Simulation summary

According to r²SCAN-D4//ωB97X-D3(BJ), gaseous TeO2F (name: fluorodioxotellurium) (remark: not checked against measurements) has a vertical ionization energy of 11.04 eV, an adiabatic ionization energy (the cation is rearranged) of 9.99 eV, a vertical electron affinity of 3.84 eV and an anion vertical detachment energy of 4.15 eV.
At the CCSD(T)//ωB97X-D3(BJ) level, gaseous SiMe3(SMe) (name: (methanethiolato)trimethylsilane) (remark: not checked against measurements) shows a vertical ionization energy of 8.74 eV and an adiabatic ionization energy of 8.44 eV.
According to B2GP-PLYP-D3(BJ)//ωB97X-D3(BJ), gaseous CH2NMe2 (name: dimethylaminomethyl radical) (remark: not checked against measurements) has a vertical ionization energy of 6.24 eV.
At the r²SCAN-D4//ωB97X-D3(BJ) level, gaseous AlCl3(NHMe2) (name: trichloro(dimethylamine)aluminium) (remark: not checked against measurements) shows a vertical ionization energy of 10.06 eV and an adiabatic ionization energy (the cation is in loosely held pieces) of 9.38 eV.
At the r²SCAN-D4//ωB97X-D3(BJ) level, gaseous SnI4 (name: tin tetraiodide) (remark: not checked against measurements) shows a vertical ionization energy of 8.97 eV, an adiabatic ionization energy of 8.98 eV and an adiabatic electron affinity of 2.97 eV.
According to ωB97M-V//ωB97X-D3(BJ), gaseous SnCl2(NH3) (name: amminedichlorotin) (remark: not checked against measurements) has a vertical ionization energy of 9.20 eV, an adiabatic ionization energy of 8.75 eV, an adiabatic electron affinity (the anion is in loosely held pieces) of 0.95 eV and an anion vertical detachment energy (the anion is in loosely held pieces) of 1.98 eV.
At the ωB97M-V//ωB97X-D3(BJ) level, gaseous MoCp(CO)3 (name: tricarbonyl(cyclopentadienyl)molybdenum) (remark: spin-contaminated) shows a vertical ionization energy of 7.64 eV.
According to PBE0-D3(BJ)//ωB97X-D3(BJ), gaseous Sn(tBu)(NMe2)2 (name: (tert-butyl)bis(dimethylamido)tin) (remark: not checked against measurements) has a vertical ionization energy of 6.36 eV, an adiabatic ionization energy of 5.93 eV, a vertical electron affinity of 1.23 eV, an adiabatic electron affinity of 1.88 eV and an anion vertical detachment energy of 2.16 eV.